DFT results

rhombohedral Al2O3 (0001)/ZnTe (110) by r²SCAN+rVV10 → ideal work of separation 0.460 J/m^2, shortest interatomic distance across the interface 2.00 Å, interfacial dipole -0.213 eV
InP–GaPSb (Sb content 37.5%) heterointerface grown on InP(001) by HSE06 + spin-orbit coupling → valence band discontinuity ΔEv (positive if higher in the first layer) -0.732 eV, calculated energy gap of the first layer 1.38 eV
RbLuO2 (0001)/BaSnO3 (110) by r²SCAN+rVV10 → ideal work of separation 0.562 J/m^2, shortest interatomic distance across the interface 2.80 Å, interfacial dipole -3.04 eV
InAs (110)/CdZnTe2 (112) [zincblende (110)] junction by r²SCAN+rVV10 with HSE06 band edges → valence band discontinuity ΔEv (positive if higher in the film) 0.0768 eV, conduction band discontinuity ΔEc (positive if higher in the film) -1.16 eV
Fm-3m LaSe(100) on Fm-3m Cu(100), fit 4 by r²SCAN+rVV10 → ideal work of separation 1.69 J/m^2, shortest interatomic distance across the interface 2.62 Å, contact potential difference Φ(film) − Φ(substrate) -2.40 eV
AgCl (100)/MoSe2 (0001) by r²SCAN+rVV10 → ideal work of separation 0.457 J/m^2, shortest interatomic distance across the interface 3.17 Å, interfacial dipole 0.542 eV
Sr3SnO (100)/Au (111), lattice match 3 by r²SCAN+rVV10 → ideal work of separation 2.13 J/m^2, shortest interatomic distance across the interface 3.10 Å, contact potential difference Φ(film) − Φ(substrate) -2.27 eV
LaMg3 (111)/ThSiO4 (110) stack by r²SCAN+rVV10 with HSE06 band edges (remark: this method failed a lab check: a barrier's change between two metals on one substrate) → barrier height ΦBn 1.28 eV, barrier height ΦBp 5.53 eV